Calculated properties

Task: estimate the rev-vdW-DF2 on r2SCAN+rVV10 geometries result for one N2 molecule in amorphous-phase Sc2O3 (at one cell's bottleneck, in a ring of 4 Sc and 4 O atoms, centred 0.56 Å from the nearest atom of the undisturbed glass, closest contact N to Sc 2.19 Å) (remark: not checked against measurements; a learned potential made the glass; bonds of the glass change; for the intact gas, which may also react with the glass; a lower path may be missing).
Answer: gas permeation barrier, taken as the maximum insertion energy along the easiest path through the glass with respect to the free gas 4.11 eV and migration barrier from the lowest-energy site to the highest saddle point on the most favorable path through the glass 2.17 eV

Q: What does r2SCAN on r2SCAN+rVV10 geometries give for one Ar atom in amorphous ZrSiO4 (at one cell's bottleneck, in a ring of 1 Zr, 6 Si and 7 O atoms, centred 1.68 Å from the nearest atom of the undisturbed glass, closest contact Ar to O 2.60 Å) (remark: not checked against measurements; a learned potential made the glass)?
A: The gas permeation barrier, taken as the maximum insertion energy along the easiest path through the glass with respect to the free gas is 2.45 eV and the migration barrier from the lowest-energy site to the highest saddle point on the most favorable path through the glass is 2.29 eV.

Task: estimate the rev-vdW-DF2 on r2SCAN+rVV10 geometries result for one N2 molecule in amorphous-phase As2Se3 (at one cell's bottleneck, centred 2.19 Å from the nearest atom of the undisturbed glass, closest contact N to As 2.99 Å) (remark: not checked against measurements; a learned potential made the glass; what the saddle joins is unconfirmed; the barrier is only a lower bound for its path).
Answer: gas permeation barrier, taken as the maximum insertion energy along the easiest path through the glass with respect to the free gas 0.73 eV and migration barrier from the lowest-energy site to the highest saddle point on the most favorable path through the glass 0.68 eV

Task: estimate the rev-vdW-DF2 on r2SCAN+rVV10 geometries result for one NH3 molecule in amorphous-phase TiSi2O6 (at one cell's bottleneck, in a ring of 3 Ti, 6 Si and 9 O atoms, centred 2.25 Å from the nearest atom of the undisturbed glass, closest contact H to O 1.79 Å) (remark: not checked against measurements; a learned potential made the glass; bonds of the glass change; counted from a lower form of the glass; a lower path may be missing).
Answer: gas permeation barrier, taken as the maximum insertion energy along the easiest path through the glass with respect to the free gas 0.48 eV and migration barrier from the lowest-energy site to the highest saddle point on the most favorable path through the glass 1.70 eV

Q: What does rev-vdW-DF2 on r2SCAN+rVV10 geometries give for one NH3 molecule in amorphous SiOₓ with x = 1.75 (modelled as Si40O70) (at one cell's bottleneck, in a ring of 8 Si and 8 O atoms, centred 2.12 Å from the nearest atom of the undisturbed glass, closest contact H to O 2.26 Å) (remark: not checked against measurements; the glass is a bond-switching model)?
A: The gas permeation barrier, taken as the maximum insertion energy along the easiest path through the glass with respect to the free gas is 0.75 eV and the migration barrier from the lowest-energy site to the highest saddle point on the most favorable path through the glass is 1.42 eV.

Task: estimate the r2SCAN+rVV10 result for one Ar atom in amorphous-phase HfAl2O5 (remark: not checked against measurements; a learned potential made the glass; in some cells the top is approximate, as no saddle converged, or one of the path's saddles is unconfirmed, so the barrier may be too low, or a lower path may be missing).
Answer: activation energy for permeation, from the gas phase to the top of the easiest path through the glass (median of 5 cells) 5.24 eV and ZPE-corrected permeation barrier (highest point on the lowest-barrier path through the glass, relative to the free gas, median of 5 cells) 5.27 eV

Q: What does r2SCAN on r2SCAN+rVV10 geometries give for one He atom in amorphous Na2Si2O5 (at one cell's bottleneck, in a ring of 1 Na, 5 Si and 6 O atoms, centred 1.51 Å from the nearest atom of the undisturbed glass, closest contact He to Na 2.01 Å) (remark: not checked against measurements; a learned potential made the glass; the top is approximate, as no saddle converged)?
A: The gas permeation barrier, taken as the maximum insertion energy along the easiest path through the glass with respect to the free gas is 0.68 eV and the migration barrier from the lowest-energy site to the highest saddle point on the most favorable path through the glass is 0.62 eV.

Q: What does r2SCAN+rVV10 give for one N2 molecule in amorphous-phase Y2O3 (at one cell's bottleneck, in a ring of 4 Y and 4 O atoms, centred 1.33 Å from the nearest atom of the undisturbed glass, closest contact N to O 2.00 Å) (remark: not checked against measurements; a learned potential made the glass; bonds of the glass change; the gas is partly an ion, which semilocal DFT favours; a lower path may be missing)?
A: The gas permeation barrier, taken as the maximum insertion energy along the easiest path through the glass with respect to the free gas is 3.56 eV and the zero-point contribution to the permeation barrier is 0.07 eV.

Q: What does r2SCAN+rVV10 give for one NO molecule in P2O5-SiO2 glass with an atomic ratio Si:P of 8:1 (model composition Si32P4O74) (at one cell's bottleneck, in a ring of 6 Si, 2 P and 8 O atoms, centred 1.5 Å from the nearest atom of the undisturbed glass, closest contact N to O 2.16 Å) (remark: not checked against measurements; the glass is a bond-switching model; the search can miss sites where the gas takes an electron or reacts)?
A: The gas permeation barrier, taken as the maximum insertion energy along the easiest path through the glass with respect to the free gas is 0.76 eV, the migration barrier from the lowest-energy site to the highest saddle point on the most favorable path through the glass is 1.11 eV and the zero-point contribution to the permeation barrier is 0.05 eV.

Q: What does rev-vdW-DF2 on r2SCAN+rVV10 geometries give for one N2 molecule in amorphous InGaZnO4 (at one cell's bottleneck, centred 1.98 Å from the nearest atom of the undisturbed glass, closest contact N to O 1.60 Å) (remark: not checked against measurements; a learned potential made the glass; bonds of the glass change; the gas reacts beyond the saddle; the gas is partly an ion, which semilocal DFT favours; a lower path may be missing)?
A: The gas permeation barrier, taken as the maximum insertion energy along the easiest path through the glass with respect to the free gas is 3.44 eV and the migration barrier from the lowest-energy site to the highest saddle point on the most favorable path through the glass is 2.03 eV.

Task: estimate the PBE0-D3(BJ) on r2SCAN+rVV10 geometries result for one CO2 molecule in borosilicate glass with four B to 15 Si (modelled as Si30B8O72) (at one cell's bottleneck, in a ring of 6 Si, 2 B and 8 O atoms, centred 1.98 Å from the nearest atom of the undisturbed glass, closest contact C to O 2.32 Å) (remark: not checked against measurements; the glass is a bond-switching model).
Answer: gas permeation barrier, taken as the maximum insertion energy along the easiest path through the glass with respect to the free gas 0.92 eV and migration barrier from the lowest-energy site to the highest saddle point on the most favorable path through the glass 1.36 eV

Task: estimate the PBE0-D3(BJ) on r2SCAN+rVV10 geometries result for one HF molecule in ordinary-density a-SiO2 constructed with a bond-switching algorithm (at one cell's bottleneck, in a ring of 7 Si and 7 O atoms, centred 2.41 Å from the nearest atom of the undisturbed glass, closest contact H to O 1.66 Å) (remark: not checked against measurements; the glass is a bond-switching model).
Answer: gas permeation barrier, taken as the maximum insertion energy along the easiest path through the glass with respect to the free gas -0.08 eV and migration barrier from the lowest-energy site to the highest saddle point on the most favorable path through the glass 0.34 eV

Task: estimate the r2SCAN+rVV10 result for one H2O molecule in amorphous-phase MgSiO3 (remark: not checked against measurements; a learned potential made the glass; for the intact gas, which may also react with the glass; in some cells a lower path may be missing, or one of the path's saddles is unconfirmed, so the barrier may be too low, or the gas reacts beyond the saddle, or the top is approximate, as no saddle converged).
Answer: activation energy for permeation, from the gas phase to the top of the easiest path through the glass (median of 5 cells) 1.20 eV, ZPE-corrected permeation barrier (highest point on the lowest-barrier path through the glass, relative to the free gas, median of 5 cells) 1.33 eV, median migration energy Em of 5 model cells (deepest site to the peak of the lowest-barrier path across the glass) 2.52 eV and migration energy Em including zero-point energy (highest point of the easiest path across the glass, relative to the most stable site, 5-cell median) 2.56 eV

Q: What does rev-vdW-DF2 on r2SCAN+rVV10 geometries give for one HCl molecule in amorphous fluorinated silicon oxide (SiOF) with 7 at.% fluorine (simulation cell Si36F8O68) (at one cell's bottleneck, in a ring of 10 Si and 10 O atoms, centred 1.74 Å from the nearest atom of the undisturbed glass, closest contact H to O 1.82 Å) (remark: not checked against measurements; the glass is a bond-switching model)?
A: The gas permeation barrier, taken as the maximum insertion energy along the easiest path through the glass with respect to the free gas is 1.11 eV and the migration barrier from the lowest-energy site to the highest saddle point on the most favorable path through the glass is 1.47 eV.

Q: What does rev-vdW-DF2 on r2SCAN+rVV10 geometries give for one H2O molecule in hydrogenated a-SiCN containing 21 atom % H (Si46N32C26H28 supercell) (at one cell's bottleneck, in a ring of 8 Si, 4 C and 4 N atoms, centred 1.68 Å from the nearest atom of the undisturbed glass, closest contact H to N 1.52 Å) (remark: not checked against measurements; the glass is a bond-switching model; for the intact gas, which may also react with the glass)?
A: The gas permeation barrier, taken as the maximum insertion energy along the easiest path through the glass with respect to the free gas is 0.79 eV and the migration barrier from the lowest-energy site to the highest saddle point on the most favorable path through the glass is 1.50 eV.

Q: What does PBE0-D3(BJ) on r2SCAN+rVV10 geometries give for one Ne atom in amorphous Ta2O5 (remark: not checked against measurements; a learned potential made the glass; in some cells the top is approximate, as no saddle converged, or the barrier is only a lower bound for its path)?
A: The activation energy for permeation, from the gas phase to the top of the easiest path through the glass (median of 5 cells) is 1.48 eV and the median migration energy Em of 5 model cells (deepest site to the peak of the lowest-barrier path across the glass) is 1.46 eV.

Q: What does PBE0-D3(BJ) on r2SCAN+rVV10 geometries give for one triplet O2 molecule in amorphous-phase Hf2Si2O5N2 (remark: not checked against measurements; a learned potential made the glass; the search can miss sites where the gas takes an electron or reacts; for the intact gas, which may also react with the glass; may be too low, as a cell with no path isn't counted; in some cells what the saddle joins is unconfirmed, or the gas is partly an ion, which semilocal DFT favours, or some of the gas's spin passes to the glass, or the top is approximate, as no saddle converged)?
A: The activation energy for permeation, from the gas phase to the top of the easiest path through the glass (median of 4 cells) is 2.83 eV and the median migration energy Em of 4 model cells (deepest site to the peak of the lowest-barrier path across the glass) is 2.48 eV.

Q: What does r2SCAN+rVV10 give for one Kr atom in amorphous-phase Nb2O5 (at one cell's bottleneck, centred 1.54 Å from the nearest atom of the undisturbed glass, closest contact Kr to O 2.62 Å) (remark: not checked against measurements; a learned potential made the glass; bonds of the glass change; the gas only turns or shifts at the saddle)?
A: The gas permeation barrier, taken as the maximum insertion energy along the easiest path through the glass with respect to the free gas is 2.76 eV, the migration barrier from the lowest-energy site to the highest saddle point on the most favorable path through the glass is 2.87 eV and the zero-point contribution to the permeation barrier is 0.02 eV.

Q: What does r2SCAN on r2SCAN+rVV10 geometries give for one He atom in amorphous-phase La2Si2O7 (at one cell's bottleneck, in a ring of 3 La, 2 Si and 5 O atoms, centred 1.85 Å from the nearest atom of the undisturbed glass, closest contact He to O 2.20 Å) (remark: not checked against measurements; a learned potential made the glass)?
A: The gas permeation barrier, taken as the maximum insertion energy along the easiest path through the glass with respect to the free gas is 0.63 eV and the migration barrier from the lowest-energy site to the highest saddle point on the most favorable path through the glass is 0.55 eV.

Q: What does PBE0-D3(BJ) on r2SCAN+rVV10 geometries give for one Ar atom in amorphous-phase GeSe (at one cell's bottleneck, in a ring of 7 Ge and 6 Se atoms, centred 2.15 Å from the nearest atom of the undisturbed glass, closest contact Ar to Ge 2.80 Å) (remark: not checked against measurements; a learned potential made the glass; bonds of the glass change)?
A: The gas permeation barrier, taken as the maximum insertion energy along the easiest path through the glass with respect to the free gas is 2.57 eV and the migration barrier from the lowest-energy site to the highest saddle point on the most favorable path through the glass is 2.30 eV.

Q: What does PBE0-D3(BJ) on r2SCAN+rVV10 geometries give for one NH3 molecule in amorphous GeS2 (at one cell's bottleneck, centred 2.23 Å from the nearest atom of the undisturbed glass, closest contact N to Ge 2.23 Å) (remark: not checked against measurements; a learned potential made the glass; a lower path may be missing)?
A: The gas permeation barrier, taken as the maximum insertion energy along the easiest path through the glass with respect to the free gas is -0.08 eV and the migration barrier from the lowest-energy site to the highest saddle point on the most favorable path through the glass is 1.03 eV.

Task: estimate the r2SCAN+rVV10 result for one Kr atom in amorphous Si:H at 10 at.% H concentration (cell composition H12Si108) (at one cell's bottleneck, in a ring of 11 Si atoms, centred 0.69 Å from the nearest atom of the undisturbed glass, closest contact Kr to H 2.38 Å) (remark: not checked against measurements; a learned potential made the glass).
Answer: gas permeation barrier, taken as the maximum insertion energy along the easiest path through the glass with respect to the free gas 3.70 eV, migration barrier from the lowest-energy site to the highest saddle point on the most favorable path through the glass 2.81 eV and zero-point contribution to the permeation barrier 0.02 eV

Q: What does r2SCAN+rVV10 give for one He atom in hydrogenated amorphous silicon carbide (SiC:H) with 42% H (modelled as Si40C44H60) (at one cell's bottleneck, in a ring of 13 Si and 13 C atoms, centred 1.23 Å from the nearest atom of the undisturbed glass, closest contact He to H 1.78 Å) (remark: not checked against measurements; the glass is a bond-switching model)?
A: The gas permeation barrier, taken as the maximum insertion energy along the easiest path through the glass with respect to the free gas is 0.61 eV, the migration barrier from the lowest-energy site to the highest saddle point on the most favorable path through the glass is 0.62 eV and the zero-point contribution to the permeation barrier is 0.05 eV.

Task: estimate the r2SCAN+rVV10 result for one He atom in amorphous-phase GeSe2 (at one cell's bottleneck, centred 2.31 Å from the nearest atom of the undisturbed glass, closest contact He to Se 2.67 Å) (remark: not checked against measurements; a learned potential made the glass).
Answer: gas permeation barrier, taken as the maximum insertion energy along the easiest path through the glass with respect to the free gas 0.40 eV, migration barrier from the lowest-energy site to the highest saddle point on the most favorable path through the glass 0.42 eV and zero-point contribution to the permeation barrier 0.04 eV